r²SCAN on r²SCAN+rVV10 geometries predicts that a C atom (bonded to 3 H and C; C-C 1.54 Å) of intact adsorbed Ta(NtBu)(NEt2)3 on bare α-Al2O3(0001) (coverage 0.73 per nm²) (remark: partly dissociated, with a bond stretched by over 18%) has a net Bader charge of the carbon atom in the ground state of -0.07 e, a Bader charge on core-ionised C, counting the hole's positive charge of -1.15 e and an adsorbate's uptake of Bader electrons in response to core ionisation (overstates the charge transfer) of 0.13.